Within DFT-r2SCAN, the Ca–Cu complex (Ca_Hf–Cu_i) in monoclinic HfO2 (No. 14) (charge -1, atom: O with 1 Cu at 1.97 Å, 2 Hf at 2.04 to 2.10 Å and 1 Ca at 2.30 Å, 2.0 Å from the defect) is found to have an O Bader charge q (ground state) of -1.29 e and a shift in the QTAIM atomic charge of O from its value in the defect-free crystal of 0.01 e.

Within RPBE//rev-vdW-DF2, adsorbed SiH3CH3 on tetragonal MoSi2(112) (Si termination, 16.9 F/nm² preadsorbed) (in-plane cell area 1.24 nm²) (remark: the same calculation in rev-vdW-DF2 missed its lab check on clean surfaces; the surface itself rearranges; the layer has a lower arrangement that the search missed; may include a further rebuilding of the surface) is found to have a chemisorption or physisorption energy (negative if bound) of 0.10 eV and a ΔE_ads relative to the clean surface (positive = weaker adsorption) of -0.04 eV.